Task: estimate the r²SCAN with HSE06 band edges result for a Hf_Mg center in Hf2MgO5 (Cmcm) (in the growth that favours it most).
Answer: defect formation energy ΔHD,q (q = +2, EF = EV) -8.73 eV, defect formation energy ΔHD,q (q = +1, EF = EV) -3.21 eV, defect formation energy ΔHD,q (q = 0, EF = EV) 1.94 eV, defect formation energy ΔHD,q (q = -1, EF = EV) 7.32 eV, defect formation energy ΔHD,q (q = -2, EF = EV) 12.91 eV and defect formation energy ΔHD,q (q = -3, EF = EV) 19.09 eV

Task: estimate the r²SCAN with HSE06 band edges result for a V_Cd center in Ta2CdBa3O9 (P-3m1) (in the growth that favours it most) (remark: further charges may be stable).
Answer: defect formation energy ΔHD,q (q = 0, EF = EV) 3.92 eV